Simulation summary

Compound  Symmetry  Theory  Result
Rb₂PbTe₃O₁₂  R3̄m  r²SCAN  nearest neighbours (Te–O) 1.88 Å; nearest neighbours (Pb–O) 2.16 Å; nearest neighbours (Rb–O) 3.05 Å
SnBi₃  Pmmn  r2SCAN+rVV10  nearest neighbours (Sn–Bi) 3.00 Å; nearest neighbours (Bi–Bi) 3.06 Å
YSc₂MgCu₄  R3̄m  r²SCAN  nearest neighbours (Mg–Cu) 2.62 Å; nearest neighbours (Sc–Cu) 2.74 Å; nearest neighbours (Y–Cu) 2.91 Å
Sc₁₂Co₅In  Immm  r²SCAN  nearest neighbours (Co–Co) 2.15 Å; nearest neighbours (Sc–Co) 2.50 Å; nearest neighbours (Sc–In) 3.10 Å
AgCd₂TeO₆  P1  r²SCAN  nearest neighbours (Te–O) 1.91 Å; nearest neighbours (Ag–O) 2.13 Å; nearest neighbours (Cd–O) 2.17 Å
La₂Ir₄Sn₃Sb  P4̄m2  r²SCAN  nearest neighbours (Ir–Sn) 2.61 Å; nearest neighbours (Ir–Sb) 2.64 Å; nearest neighbours (La–Sn) 3.45 Å
LaFeSi2  R-3m  r²SCAN  nearest neighbours (Fe–Si) 2.38 Å; nearest neighbours (La–Si) 3.12 Å
Cu₂MoO₄(SeO₃)  P2₁/c  r2SCAN+U+rVV10  nearest neighbours (Se–O) 1.70 Å; nearest neighbours (Mo–O) 1.73 Å; nearest neighbours (Cu–O) 1.92 Å